the first intermediate in the aqueous cleavage of the Ge-Ge bond of GeH2-Ge on an edge of a ten-atom cage cut from germanium and capped with H, as on a (100) face (a cluster model of germanium) by water (3 further explicit waters, in pure water, direct path with no adduct; at this point: with the bond broken and a new group on the center) was studied in B3LYP-D4/C-PCM, where its Ge-Ge distance (bond to the leaving group) equals 4.193 Å, its Ge-O distance (new bond) equals 1.855 Å and its angle between the new bond and the bond to the leaving group equals 49 degrees.

the transition state in the aqueous cleavage of the Ge-Ge bond of GeH3-GeH3 (a cluster model of germanium) by HF with H3O⁺ (3 further explicit waters, etchant at 1 mol/L, its parts already together, direct path with no adduct; at this point: Ge-F forms, Ge-Ge breaks and 3 H transfers) was studied in B3LYP-D4/C-PCM, where its Ge-Ge distance (bond to the leaving group) equals 3.249 Å, its magnitude of the imaginary frequency equals 93 cm-1, its Ge-F distance (forming bond) equals 1.872 Å and its angle between the forming bond and the bond to the leaving group equals 168 degrees.

Within B3LYP-D4/C-PCM, the third transition state in the aqueous cleavage of the Ge-Ge bond of Ge(GeH3)(OH)F-GeH3 (a cluster model of germanium) by water (3 further explicit waters, in pure water, associative path; at this point: H transfer) is found to have a Ge-Ge distance (bond to the leaving group) of 4.304 Å and a magnitude of the imaginary frequency of 896 cm-1.

the first intermediate in the aqueous cleavage of the Ge-Ge bond of Ge(OH)3-GeH3 (a cluster model of germanium) by acid hydrolysis with H3O⁺ (3 further explicit waters, etchant at 1 mol/L, associative path; at this point: adduct) was studied in B3LYP-D4/C-PCM, where its Ge-Ge distance (bond to the leaving group) equals 2.439 Å.

the second intermediate in the aqueous cleavage of the Ge-Ge bond of Ge(OH)3-GeH3 (a cluster model of germanium) by F⁻ with NH4⁺ (3 further explicit waters, etchant at 1 mol/L, its parts already together, associative path; at this point: with the bond broken and a new group on the center) was studied in B3LYP-D4/C-PCM, where its Ge-Ge distance (bond to the leaving group) equals 4.277 Å, its Ge-F distance (new bond) equals 1.759 Å and its angle between the new bond and the bond to the leaving group equals 141 degrees.